Computed values

Within ωB97X-D3(BJ), the prereaction complex for the ligand exchange SiF3CH3(g) + Al(CH3)3(g) → SiF2(CH3)2(g) + Al(CH3)2F(g) (singlet) is found to have an Al-F internuclear distance for the bond formed in going from reactants to products of 2.18 Å and a MBO(Al–F) for the bond formed during the reaction of 0.19.
An O atom (bonded to C and Al; accepting an H bond from O; one of 2 alike) of intact adsorbed Al(OEt)3 on α-cristobalite SiO2(101) slab with single (Q3) silanols at a coverage of 4.9 nm⁻² (coverage 0.61 per nm²) was studied in r2SCAN ΔSCF on r2SCAN+rVV10 geometries (remark: not checked against measurements), where its core-level O 1s binding-energy shift (relative to O bonded to C and Al in gaseous Al(OEt)3) equals -0.43 eV, its initial-state part of the O 1s shift (relative to O bonded to C and Al in gaseous Al(OEt)3) equals 0.28 eV and its final-state (screening) part of the O 1s shift (relative to O bonded to C and Al in gaseous Al(OEt)3) equals -0.71 eV.
the aqueous cleavage of the Si-O bond of Si(OH)3-OC2H5 (a cluster model of deposited SiO2) by HF with H3O⁺ (3 further explicit waters, etchant at 1 mol/L, its parts already together, associative path) was studied in r2SCAN-D4/SMD//B3LYP-D4 (remark: this method missed its lab check), where its G_rel of the reactant complex (RC) at 25 °C, with the infinitely separated reactants set to zero equals 16.6 kJ mol⁻¹, its Gibbs free energy of the first transition state (Si-F bond formation and 3 H transfers) relative to the separated reactants at 25 °C equals 55.1 kJ mol⁻¹, its Gibbs energy of the addition intermediate at 25 °C measured from the isolated reactants equals 11.1 kJ mol⁻¹, its Gibbs free energy change ΔG on going from the separated reactants to the second TS (Si–O scission) at 25 °C equals 16.5 kJ mol⁻¹ and its G(product complex) − G(separated reactants) at 25 °C equals -9.5 kJ mol⁻¹.
An interstitial chlorine atom (Cl_i) in orthorhombic Sb2Se3 (in the growth that favours it most, with chemical potentials relative to the elements of -1.25 eV for Cl) was studied in r2SCAN+rVV10 with HSE06 band edges (remark: a lower state may be missing; not converged with the cell's size; not checked against measurements), where its formation energy in the +2 charge state with the Fermi level at the valence band maximum equals 0.41 eV, its formation energy in the -1 charge state with the Fermi level at the valence band maximum equals 1.83 eV and its formation energy for E_F in the middle of the band gap equals 1.13 eV.